Simulation summary

We ran r2SCAN meta-GGA on monoclinic barium iron tungsten nitride Ba3FeWN5 (P21) and found that its net spin moment is 0.00 Bohr magnetons per atom.
When VWN3 (Pmc21) is calculated with r2SCAN meta-GGA, the net spin moment is 0.00 Bohr magnetons per atom.
We ran r2SCAN meta-GGA on monoclinic titanium indium carbide TiIn2C (C2) and found that its density is 6.57 g/cm^3, its cohesive energy Ec is 4.74 eV atom⁻¹ and its DOS(EF) is 0.30 per eV per atom.
We ran r2SCAN meta-GGA on orthorhombic molybdenum manganese carbide MoMn5C2 (Cmmm) and found that its density is 7.03 g/cm^3, its decomposition energy (negative if stable) is 158 meV atom⁻¹, its cohesive energy Ec is 4.56 eV atom⁻¹ and its DOS(EF) is 0.37 per eV per atom.
When PtAlNbO6 (P42nm) is calculated with r2SCAN meta-GGA, the net spin moment is 0.00 Bohr magnetons per atom.
When monoclinic NiTiSiO5 (C2/m) is calculated with r2SCAN+U, the E_f is -2.69 eV atom⁻¹.
When orthorhombic Mg4Fe9Cu2Cd3Al10 (Pmmm) is calculated with r2SCAN+rVV10, the density is 5.50 g/cm^3, the decomposition energy (negative if stable) is 50 meV atom⁻¹, the cohesive energy Ec is 3.77 eV atom⁻¹ and the DOS(EF) is 0.27 per eV per atom.
When orthorhombic bismuth scandium oxide BiSc2O5 (Amm2) (treated as non-magnetic) is calculated with r2SCAN+rVV10, the density is 5.45 g/cm^3 and the cohesive energy Ec is 5.94 eV atom⁻¹.
When NaCoTaO4 (P21/c) is calculated with r2SCAN+U, the decomposition energy (negative if stable) is 45 meV atom⁻¹.
We ran r2SCAN meta-GGA on monoclinic lanthanum gallium oxide LaGa3O6 (P21/c) and found that its atomic volume is 11.3 A^3/atom.
When a (0001)-oriented surface of rhombohedral SrLuMgZr2N5 (R3m) is calculated with r2SCAN meta-GGA (remark: may be polar), the specific surface energy is 1.65 J m⁻².
We ran r2SCAN+U on Cu2AlCrO4 (P-3m1) and found that its bulk modulus B is 176 GPa.